Computed values

crystal, space group, system, theory, remark, result
dissociative ionization of gaseous TiFCl into TiCl + F⁺ + 2 e⁻ by electron impact, -, -, B2GP-PLYP-D3(BJ)//ωB97X-D3(BJ), not checked against measurements, thermodynamic energy threshold E_thr at 0 K 23.79 eV
dissociation of adsorbed CH3CHCH into adsorbed CH3CCH and H on Mo/N-terminated β-Mo2N(001), -, -, harmonic transition-state theory on RPBE//rev-vdW-DF2, -, "lg(k_fwd/s⁻¹) at 200 °C 10.4; lg(k_fwd/s⁻¹) at 300 °C 10.9; lg(k_fwd/s⁻¹) at 400 °C 11.3; log10 kb (s⁻¹ per site, unit coverages) at 300 °C 8.8"
diamond cubic Si, Fd-3m, "interstitial N next to interstitial N, charge 0, C2h symmetry, local vibrational mode: the 4th highest of 8, shared by the defect's N and N", r2SCAN, -, ¹⁴N → ¹⁵N isotope shift of the harmonic frequency with both defect N atoms substituted -17.5 1/cm
rutile TiO2 with 2 Ti replaced by Bi and 1 oxygen vacancy in a supercell of 8 formula units, -, "lowest-energy configuration found, relaxed at zero stress, space group Cm, ideal rutile axes a ≤ b, single domain, clamped, 0 K", PBEsol, "the same calculation in r2SCAN+rVV10 missed its lab check; the cell is polar, so this may be a frozen ferroelectric's response; undoped rutile TiO2 comes out much too soft", smallest eigenvalue of the static dielectric tensor 19.9; middle eigenvalue of the static dielectric tensor 39.6; maximum principal static relative permittivity 43.5
gaseous ZrCp, -, name: (cyclopentadienyl)zirconium, ωB97M-V//ωB97X-D3(BJ), not checked against measurements; a ground state's spin is unsure; spin-contaminated, vertical EA 0.60 eV; adiabatic electron affinity (EA_a) 0.64 eV
SiHCl3(ads) on clean Co(0001), -, "coverage 1.19 per nm², reacted: split into SiCl2 (on Co), H (on Co) and Cl (on Co), 1 Si-H and 1 Si-Cl bonds opened", vdW-DF2, the same calculation in r2SCAN+rVV10 missed its lab check; other products may be lower, "energy of reactive adsorption from the gas phase, negative for exothermic adsorption -1.10 eV"
the reaction Rh(C2H5)(CO)2* → Rh(CO)2* + C2H5* on Al/Rh-terminated RhAl(110), -, -, rev-vdW-DF2, -, "TS Rh···C distance (bond cleavage) 2.83 Å; abs(ν_imag) at the TS, rigid slab 62 1/cm; net Bader charge of the adsorbate at the transition state -1.02 e; zero-point energy contribution to the forward activation barrier -0.07 eV"
tetragonal CuAl2, I4/mcm, "free-standing 0.8 nm diameter [100] nanowire, 21 atoms/cell, cell formula Al14Cu7", RPBE on rescaled r²SCAN geometries, -, N(EF) 0.317 states/(eV atom)
acid hydrolysis of the Si–Cl bond in SiH2(SiH3)–Cl (a cluster model of halogen-etched silicon) by H3O⁺ in aqueous solution, -, "3 additional explicit water molecules, 1 M etchant, associative mechanism", PBE0-D3(BJ)/SMD//B3LYP-D4, "this method missed its lab check; probably too high, as the hydronium must stay beside the bond", "activation free energy at 25 °C (largest rise from the reactants or any earlier minimum) 64.8 kJ/mol; log10 k (Eyring, per bond, k in s⁻¹, 25 °C, 1 M etchant) 1.4"
cubic BAs, -, "fluorine at an interstitial site (F(i)), q = -1, n_def = 1 × 10²⁰ cm⁻³, no scattering by free carriers", r²SCAN + T-matrix and Boltzmann transport, this method missed its lab check on dopants that give free carriers, "κL (300 K, massless defect, IFC perturbation only) 340 W/(m K)"
a-SiO2 with a surface OH coverage of 4.1 per nm², -, "AlCl3 adsorbed on a full inhibitor layer of (dimethylamino)trimethylsilane (bound by SiMe3(NMe2) + H* → SiC3H9* + C2H7N; 2.8 per nm²), lateral cell area: 1.45 nm²", transition-state theory on HSE06-D3(BJ)//r²SCAN+rVV10, not checked against measurements; one patch of a glass that a learned potential made; the slab has a lower form; with estimated vibrations, kB T² d ln k_des/dT for molecular desorption at 250 °C 0.93 eV; common logarithm of k_des in s⁻¹ for the molecularly adsorbed species leaving intact at 150 °C 6.5; common logarithm of k_des in s⁻¹ for the molecularly adsorbed species leaving intact at 250 °C 8.6; common logarithm of k_des in s⁻¹ for the molecularly adsorbed species leaving intact at 350 °C 10.0
"aqueous conversion of [Hf(SO4)2(H2O)4] (dodecahedral, singlet, ligand bound by 4 sulfuryl O) to [Hf(SO4)2(H2O)5] (square antiprismatic, singlet, ligand bound by 3 sulfuryl O)", -, "balanced by liquid water; ligand, in any protonation state: sulfate", ωB97M-V/SMD//B3LYP-D4 with no outer waters, not checked against measurements, ΔG°(25 °C) 15.2 kJ/mol
a (110) superlattice of perovskite SrTiO3 and CaZrO3, -, "1 and 1 cation planes in turn, stress-free, space group Ccc2, pseudocubic axes a ≤ b", PBEsol on r²SCAN+rVV10 geometries, not checked against measurements, "avg. Sr Born effective charge (BEC, aa component) 2.46 e; mean Born charge of strontium in the b direction 2.46 e; mean strontium Born dynamical charge along c 2.60 e; avg. Ca Born effective charge (BEC, aa component) 2.49 e; mean Born charge of calcium in the b direction 2.49 e; mean calcium Born dynamical charge along c 2.56 e"
gas-phase ion-pair formation e⁻ + SiMe3(dmp) → SiMe3⁻ + dmp⁺ (rearranged) + e⁻, -, dmp: 3-dimethylaminopropyl, r²SCAN-D4//ωB97X-D3(BJ), not checked against measurements, thermodynamic energy threshold E_thr at 0 K 7.91 eV
the reaction NiCp(NO)* → Ni(Cp)* + NO* on Si-terminated NiSi2(111), -, -, harmonic transition-state theory on RPBE//rev-vdW-DF2, -, "lg(k_fwd/s⁻¹) at 200 °C 9.0; lg(k_fwd/s⁻¹) at 300 °C 9.8; lg(k_fwd/s⁻¹) at 400 °C 10.3; log10 γ at 300 °C, γ = reaction probability per gas-surface collision -6.2"
gas-phase reaction TiCl(OiPr)3 → TiCl(OiPr)2 + OiPr, -, -, PBE0-D3(BJ), not checked against measurements, bond dissociation energy at 298 K (as an enthalpy) 387.9 kJ/mol; reaction entropy at 298 K and 1 bar 195 J/(mol K)
alpha-quartz GeO2, P3_121, "fluorine substituting for oxygen (F(O)), charge +1, atom: O with 2 Ge at 1.72 to 1.78 Å, 2.8 Å from the defect", r2SCAN, -, net Bader charge on O in the ground state -1.23 e; defect-induced change in the Bader charge on oxygen 0.03 e
"m-ZrO2 (100) slab in vacuum (P21/c, 6 cation layers)", -, "uncovered surfaces, 2×1 periodic cell", r²SCAN+rVV10, not checked against measurements; the k-mesh can miss a band edge, depth of the bulk conduction band minimum below the mean vacuum level of the two faces 3.64 eV
aqueous cleavage of the Si-O bond of Si(OH)2-O in the ring Si(OH)2O(SiH2O) (a cluster model of strained SiO2) by acid hydrolysis with H3O⁺, -, "3 additional explicit water molecules, 1 M etchant, associative mechanism", PBE0-D3(BJ)/SMD//B3LYP-D4, "this method missed its lab check; probably too high, as the hydronium must stay beside the bond", Gibbs free energy of the product complex relative to the separated reactants at 25 °C -63.2 kJ/mol
tetragonal LaRu4B4, P4_2/n, at the r2SCAN equilibrium geometry, r²SCAN with spin–orbit coupling + Boltzmann transport with a constant mean free path, not checked against measurements, "orbital magnetoresistance with the field perpendicular to the current (three-axis average, field × mean free path = 100 T nm) 2.0 %; orbital magnetoresistance with the field perpendicular to the current (three-axis average, field × mean free path = 1000 T nm) 49 %; orbital contribution to the longitudinal magnetoresistance at Bλ = 100 T nm, averaged over x, y and z 0.80 %; orbital contribution to the longitudinal magnetoresistance at Bλ = 1000 T nm, averaged over x, y and z 16 %"
(10-10) 180° domain wall in wurtzite CuI, -, zigzag IDB*, r²SCAN+rVV10, -, "mean Cu bond length inside a domain 2.589 Å; d_mean(Cu) at the domain wall 2.640 Å; avg. Cu bond length, DW migration TS 2.639 Å"
amorphous SiO2 on rutile SnO2(101), -, O atom (bonded to 2 Sn at 1.95 to 1.97 Å with an angle of 134°; 3.1 Å into the rutile SnO2 from the interface) in a stack, HSE06, one small model of the interface, "q_O (IAO, ground state) -0.94 e"
conversion of [WOF(OH)2(H2O)2] to [WOF2(OH)(H2O)2] in water with uptake of HF and release of H2O, -, -, LC-ωPBE-D3(BJ)/SMD//B3LYP-D4 with no outer waters, "not checked against measurements, and ωB97M-V/SMD's mean absolute error on binding constants is 8.1 log units", logarithm of the equilibrium constant (log_10 K) at 25 °C 6.0
amorphous 10:1:1 indium-gallium-zinc oxide, -, "In atom (bonded to 5 O and 1 H; to 6 O without the defect; 2.12 Å from the defect) at an O vacancy holding one H (charge +1; as H on metal; the missing O was bonded to 3 In; nearest metals In at 2.1 Å, In at 2.2 Å, In at 2.3 Å, In at 3.5 Å and In at 3.8 Å)", r2SCAN, "not checked against measurements; a learned potential made the glass; without the cell's charged background, about 0.2 eV higher per unit of positive charge; with the core hole its sign may differ", In 1s XPS binding energy shift (initial-state approximation) referenced to the mean of all In sites in the defect-free film 0.18 eV; initial-state ΔBE(In 1s) vs. the same atom without the defect 0.60 eV
Rh substituting for Ni in amorphous Ni55W45, -, "mean across local environments, one per site", r2SCAN, a learned potential made the glass, atoms-in-molecules (AIM) charge on Rh -0.69 e; Bader atomic volume of Rh 15.1 Å^3; Rh magnetic moment 0.0 μ_B; nearest-neighbour distance from Rh 2.42 Å
monoclinic InGaZnO4, P2/m, "indium vacancy (V(In)), ordered-cation model, ground-state structure for each q", DD-r²SCAN, a doubtful state; the supercell may bias an open shell's anisotropy; not checked against measurements, "lowest principal value of the force dipole tensor at defect charge q = 0 (positive when it dilates the crystal) 0.5 eV; median of the three elastic dipole tensor eigenvalues for the defect with charge 0 (positive when the crystal tends to expand) 3.8 eV; highest principal component of the elastic dipole tensor, P_max (charge state 0, positive for expansion of the host) 13.9 eV"
the gas-phase dissociative electron attachment e⁻ + Sc(SH)2 → Sc(SH) + SH⁻, -, -, B2GP-PLYP-D3(BJ)//ωB97X-D3(BJ), not checked against measurements; a ground state's spin is unsure, thermodynamic energy threshold E_thr at 0 K 1.67 eV
clean GaAs(110), -, "surface Ga atom (bonded to 3 As, and to C of the adsorbate; 0.1 Å below the adsorbate-free surface's top heavy atom) beside reacted ZnEt2 (split into C2H5Zn (on As) and C2H5 (on Ga)), adsorption density 0.74 nm⁻²", HSE06 ΔSCF on r²SCAN+rVV10 geometries, "its lab check passed, but had no case like this; other products may be lower", ΔBE(Ga 2p3/2) vs. the substrate peak -0.36 eV
α-Al2O3, R-3c, "zirconium substituting for aluminum (Zr(Al)), charge -1, spin 1, about C3 symmetry, nucleus: O with 3 Al at 1.81 to 1.97 Å and 1 Zr at 2.23 Å, 2.23 Å from the atom with the most spin, mean of 3 alike", r²SCAN on HSE06 geometries, in a test radical the isotropic part was over 25% off the all-electron value, isotropic ¹⁷O HFCC -4.35 MHz; electron–nuclear dipolar coupling constant T for ¹⁷O (A∥ = A_iso + 2T) -1.00 MHz
hexagonal SiC, P6_3mc, "double Shockley stacking fault (6,2) on (0001), polytype 4H, Zhdanov numbers along the outward normal of the Si face, biaxially compressed by 2% in-plane", LDA on r²SCAN geometries, not checked against measurements, planar fault energy 39.4 mJ/m²
Ga-Zn-O in the amorphous phase (Ga:Zn at. ratio 1:2), -, "Zn atom (neighbours O at 1.93, 1.99 and 2.01 Å; nearest metal Zn at 2.69 Å; 2.11 Å from the defect) at an O vacancy holding one H (charge 0; as H on metal; the missing O was bonded to 1 Ga and 2 Zn; nearest metals Ga at 1.8 Å, Zn at 1.9 Å, Zn at 2.1 Å, Zn at 3.0 Å and Ga at 3.4 Å)", r2SCAN, not checked against measurements; a learned potential made the glass; the isotropic part lacks core polarization; this form is never the stable one in HSE06, isotropic ⁶⁷Zn hyperfine coupling constant 105 MHz; ⁶⁷Zn HFC tensor principal value of least magnitude 93.0 MHz; zinc-67 principal hyperfine parameter A of intermediate magnitude 98.0 MHz; ⁶⁷Zn hyperfine principal value (largest in magnitude) 124 MHz
homogeneous gas-phase protolytic reaction between RuF5 and N2H4 producing Ru(NH2NH)F4 and HF, -, -, transition-state theory with Eckart tunneling on ωB97M-V//ωB97X-D3(BJ), "this method missed its lab check on rates; in ωB97M-V at 300 °C it's limited by collisions, so only an upper bound; needs a change of spin, so may be far slower; overstated, as the saddle lies below the reactants", "log10 of the reaction probability per collision (100 °C, quartet path, high-pressure limit) 0.0; log10 of the reaction probability per collision (200 °C, quartet path, high-pressure limit) 0.0; log10 of the reaction probability per collision (300 °C, quartet path, high-pressure limit) 0.0; log10 of the reaction probability per collision (400 °C, quartet path, high-pressure limit) 0.0"